Simulation summary

Formula & Symmetry & System & Theory & Remark & Formation energy [eV] \\
\hline
Sr$_{2}$CaPt$_{7}$Si$_{2}$ & C2/m & v$_\text{Pt}^{×}$ defect (site 2 of 3), 36-atom cell, from the pure elements & r2SCAN & - & 2.22 \\
Zn4STe3 & P1 & neutral S vacancy, 32-atom cell, from the pure elements & r2SCAN+D3(BJ) & - & 3.87 \\
Ti$_{8}$N$_{4}$O & P$\bar{4}$m2 & v$_\text{Ti}^{×}$ defect (next to 1 N and 2 O), 26-atom cell, from the pure elements & r2SCAN & - & 2.46 \\
Bi$_{2}$O$_{3}$ (bismuth trioxide) & Pbcn & He$_\text{i}^{×}$ defect, 40-atom cell, Bi-rich & PBEsol+D3(BJ) & doubtful: it includes the strain energy of another functional's geometry & 0.62 \\
TiNbWN3 & P-6 & neutral O interstitial, 36-atom cell, from the pure elements & PBEsol & - & 4.10 \\
Ca2TaPt3Ge4 & P-4m2 & neutral Pt vacancy (5-fold site), 30-atom cell, from the pure elements & PBEsol & - & 1.74 \\
Sc$_{3}$Ir$_{3}$Ge$_{2}$Si & P31m & v$_\text{Ir}^{×}$ defect, 27-atom cell, from the pure elements & r2SCAN & - & 2.77 \\
Sc$_{2}$HfIr$_{9}$ & P4/mmm & N$_\text{i}^{×}$ defect, 24-atom cell, from the pure elements & TM & doubtful: it includes the strain energy of another functional's geometry & 0.83 \\
ordered GaP$_{0.5}$Sb$_{0.5}$ & P1 & Ga$_\text{i}^{×}$ defect, 24-atom cell, from the pure elements & PET-OMat-S (machine-learned potential) & - & 1.74 \\
Cd7ZnSe5Te3 & Pm & neutral Te interstitial, 32-atom cell, from the pure elements & r2SCAN+D3(BJ) & - & 1.98 \\
Cs2SrMgBi2 & P-4m2 & neutral Cs vacancy, 24-atom cell, from the pure elements & r2SCAN & - & 2.23 \\
PtGaSi & P4/nmm & neutral Pt-on-Si antisite, 24-atom cell, from the pure elements & r2SCAN & - & 0.94 \\
Y2NiZn7 & P-4m2 & neutral Zn vacancy (site 5 of 5), 30-atom cell, from the pure elements & HSE06 & doubtful: it includes the strain energy of another functional's geometry & 0.32 \\
Fe2CoPt2Ni3 & P4mm & neutral Ni-on-Pt antisite, 32-atom cell, from the pure elements & PET-OMat-S (machine-learned potential) & - & 0.08 \\
La2VRh3As4 & P-4m2 & neutral H interstitial, 30-atom cell, from the pure elements & r2SCAN & - & 0.20 \\
Zr2SnS6 & P-3m1 & neutral Sn interstitial, 36-atom cell, from the pure elements & r2SCAN+rVV10+SOC & - & 1.15 \\
W$_{3}$MoS$_{4}$Se$_{2}$Te$_{2}$ & P3m1 & Se$_\text{S}^{×}$ defect (site 3 of 4), 48-atom cell, from the pure elements & rVV10 & - & 0.54 \\
La$_{2}$Rh$_{3}$AuGa$_{4}$ & P$\bar{4}$m2 & Au$_\text{La}^{×}$ defect, 30-atom cell, from the pure elements & PBEsol & - & 2.88 \\
Sc$_{4}$Rh$_{2}$PdZn & R$\bar{3}$m & Pd$_\text{Rh}^{×}$ defect, 32-atom cell, from the pure elements & SevenNet-0 (machine-learned potential) & - & 0.28 \\
IrCu$_{8}$ & I4/mmm & Ir$_\text{Cu}^{×}$ defect (next to 11 Cu and 1 Ir), 27-atom cell, Ir-rich & r2SCAN & - & 0.60 \\
Pd12CuSn6 & R-3 & neutral Sn vacancy, 38-atom cell, from the pure elements & PBEsol & - & 2.80 \\
Ca$_{4}$RhAg$_{3}$ & R$\bar{3}$m & v$_\text{Ca}^{×}$ defect (next to 5 Ag, 6 Ca and 3 Rh), 32-atom cell, from the pure elements & PET-OMat-S (machine-learned potential) & - & 1.50 \\
HSbS2 & P-1 & neutral S vacancy (next to 1 Sb), 32-atom cell, from the pure elements & MS1 & doubtful: it includes the strain energy of another functional's geometry & 1.10 \\
Hf$_{3}$PdNiAuAl$_{3}$ & P3 & Hf$_\text{Al}^{×}$ defect, 27-atom cell, from the pure elements & r2SCAN & - & 1.58 \\